Calculations on ordered Mg0.5Zn0.5Pd (space group P4/mmm) (P4/mmm atomic arrangement with 33% mixed pairs) with r2SCAN meta-GGA yield a total energy with respect to the Fm-3m-ordered phase of 3.893 meV/atom.

With AM05, we obtain for Pt6AlIn (space group P4/mmm) (P4/mmm order with 33% unlike pairs) (remark: doubtful: it includes the strain energy of another functional's geometry) a total energy with respect to the Fm-3m-ordered phase of -22.38 meV/atom.